DFT results

CoSi2N2S2 [C2/m], at 2 GPa / r2SCAN+rVV10 / minimum optical phonon frequency ω_min at the Γ point (imaginary modes negative) 104.6 cm^-1
Ta2MoNi [P4/mmm] / HSE / minimum optical phonon frequency ω_min at the Γ point (imaginary modes negative) 93.10 cm^-1
ZrSn2S3Se3 [P3m1, trigonal], at p = 1 GPa / r2SCAN+rVV10 / minimum optical phonon frequency ω_min at the Γ point (imaginary modes negative) 24.13 cm^-1
CaF2-type nickel disilicide, ε_[110] = +1%, uniaxial / MACE-MPA-0 (machine-learned potential) / minimum optical phonon frequency ω_min at the Γ point (imaginary modes negative) 257.5 cm^-1
ordered InP0.5As0.5 [P3m1, trigonal] / r²SCAN / minimum optical phonon frequency ω_min at the Γ point (imaginary modes negative) 47.69 cm^-1 / average lattice thermal conductivity at 300 K 37.56 W/m·K / κ_ph(300 K) perpendicular to the c axis 37.59 W/m·K / c-axis lattice thermal conductivity at 300 K 37.52 W/m·K / lattice thermal conductivity (κ_xx + κ_yy + κ_zz)/3 at 300 K with one isotope per element 37.67 W/m·K
Co2CdP2 [I4/mmm, tetragonal], +1.5% isotropic strain within the (100) plane / MACE-MPA-0 (machine-learned potential) / minimum optical phonon frequency ω_min at the Γ point (imaginary modes negative) 107.1 cm^-1
BaLiSeH [P4/nmm, tetragonal] / r²SCAN / minimum optical phonon frequency ω_min at the Γ point (imaginary modes negative) -287.2 cm^-1 / relative permittivity ε_r (electronic contribution, averaged over directions) 4.555 / n_∞ (orientational average) 2.134 / n_e − n_o -0.073
cesium tellurate [I4/mmm, tetragonal] / r2SCAN+D3(BJ) / minimum optical phonon frequency ω_min at the Γ point (imaginary modes negative) 81.48 cm^-1 / relative permittivity ε_r (electronic contribution, averaged over directions) 3.751 / n_∞ (orientational average) 1.937 / n_e − n_o -0.154
Al4InSb3As2 [I-4m2, tetragonal] / r²SCAN / minimum optical phonon frequency ω_min at the Γ point (imaginary modes negative) 51.73 cm^-1
In3P2As [I-4m2, tetragonal] / GGA-PBEsol / minimum optical phonon frequency ω_min at the Γ point (imaginary modes negative) 52.67 cm^-1
titanium tritelluride [P4/mmm, tetragonal] / HSE / minimum optical phonon frequency ω_min at the Γ point (imaginary modes negative) 60.77 cm^-1
IrTlCs2Cl6 [Fm-3m, cubic] / vdW-DF3-opt2 / minimum optical phonon frequency ω_min at the Γ point (imaginary modes negative) 25.39 cm^-1
ZnPtMo [P4mm, tetragonal] / HSE / minimum optical phonon frequency ω_min at the Γ point (imaginary modes negative) 68.67 cm^-1
AuCu3Zn4 [P4/mmm], +3% shear strain between [100] and [001] / GGA-PBEsol / minimum optical phonon frequency ω_min at the Γ point (imaginary modes negative) 80.78 cm^-1
Hg2ZnTeSSe [P2_1, monoclinic] / r²SCAN / minimum optical phonon frequency ω_min at the Γ point (imaginary modes negative) 21.84 cm^-1
Ga2In3As4Sb [R3m, rhombohedral], +2% isotropic strain within the (0001) plane / MACE-MPA-0 (machine-learned potential) / minimum optical phonon frequency ω_min at the Γ point (imaginary modes negative) 29.69 cm^-1
LiZnGe [F-43m] / vdW-DF3-opt1 / minimum optical phonon frequency ω_min at the Γ point (imaginary modes negative) 102.2 cm^-1
Y2SSe2 [R-3m, rhombohedral] / PET-OMAD-S+D3(BJ) (machine-learned potential) / minimum optical phonon frequency ω_min at the Γ point (imaginary modes negative) 68.51 cm^-1
LaCu4In [F-43m], -2% biaxial strain in the (001) plane / r²SCAN / minimum optical phonon frequency ω_min at the Γ point (imaginary modes negative) 100.4 cm^-1
InTi5 [P-62m, hexagonal], +1% isotropic strain within the (0001) plane / SevenNet-l3i5 (machine-learned potential) / minimum optical phonon frequency ω_min at the Γ point (imaginary modes negative) 62.74 cm^-1
SnMg2GeAs4 [I-4, tetragonal] / GGA-PBEsol / minimum optical phonon frequency ω_min at the Γ point (imaginary modes negative) 59.36 cm^-1
rhombohedral BaTiO3 [R3m], +1.6% biaxial strain in the (11-20) plane, other dimensions held / r²SCAN / minimum optical phonon frequency ω_min at the Γ point (imaginary modes negative) 152.9 cm^-1 / relative permittivity ε_r (electronic contribution, averaged over directions) 5.020 / n_∞ (orientational average) 2.240 [experiment: unstrained BaTiO3 (P4mm): electronic permittivity 5.8 (from n squared), refractive index 2.365 (at 546 nm)]
AlSeI [C2/m] / r2SCAN+D3(BJ) / minimum optical phonon frequency ω_min at the Γ point (imaginary modes negative) 32.86 cm^-1
Sn4Te4SeS [P2/m, monoclinic] / r2SCAN+rVV10 / minimum optical phonon frequency ω_min at the Γ point (imaginary modes negative) 34.74 cm^-1
ZnAg2Ba [R-3m, rhombohedral] / GGA-PBEsol / minimum optical phonon frequency ω_min at the Γ point (imaginary modes negative) 58.10 cm^-1 / basal-plane ρ_e-ph at 300 K 15.54 uOhm cm / c-axis electron-phonon resistivity at 300 K 44.95 uOhm cm / EPC constant λ 0.437 / electron mean free path λ (300 K) 7.667 nm
Pd3CuNi2In6 [R-3] / SevenNet-l3i5 (machine-learned potential) / minimum optical phonon frequency ω_min at the Γ point (imaginary modes negative) 21.21 cm^-1
Ga2AlNAs2 [Imm2, orthorhombic] / GGA-PBEsol / minimum optical phonon frequency ω_min at the Γ point (imaginary modes negative) 63.24 cm^-1
YSrF5 [P-1, triclinic] / GGA-PBEsol / minimum optical phonon frequency ω_min at the Γ point (imaginary modes negative) -127.9 cm^-1 / relative permittivity ε_r (electronic contribution, averaged over directions) 2.235 / n_∞ (orientational average) 1.495
In3Al2As3Sb2 [R3m] / r²SCAN / minimum optical phonon frequency ω_min at the Γ point (imaginary modes negative) 29.97 cm^-1
ordered Cu3Al0.5Ga0.5 [P-6m2, hexagonal] / GGA-PBEsol / minimum optical phonon frequency ω_min at the Γ point (imaginary modes negative) 115.1 cm^-1 / basal-plane ρ_e-ph at 300 K 5.364 uOhm cm / c-axis electron-phonon resistivity at 300 K 3.730 uOhm cm / EPC constant λ 0.271 / electron mean free path λ (300 K) 18.06 nm
SrLiNaBr4 [Cm, monoclinic] / PET-OMAD-S (machine-learned potential) / minimum optical phonon frequency ω_min at the Γ point (imaginary modes negative) 26.72 cm^-1
Al2GaZnMg [I4mm, tetragonal] / GGA-PBEsol / minimum optical phonon frequency ω_min at the Γ point (imaginary modes negative) 100.6 cm^-1 / basal-plane ρ_e-ph at 300 K 6.550 uOhm cm / c-axis electron-phonon resistivity at 300 K 20.56 uOhm cm / EPC constant λ 0.380 / electron mean free path λ (300 K) 16.15 nm